Computed values

formula, system, theory, remark, stable charge with the Fermi level at the VBM of In0.5Ga0.5As [e], stable charge with the Fermi level at the CBM of In0.5Ga0.5As [e]
Ga substituting for As near the interface of Al2O3 with the cation-terminated In0.5Ga0.5As(001) surface, "site 8.0 Å inside In0.5Ga0.5As from interface 1, where the upper (001) face of In0.5Ga0.5As, terminated by cations, meets Al2O3, with 2 Ga and 2 In nearest neighbours", TASK, one site in one model; shallow levels aren't counted, 0.00, -2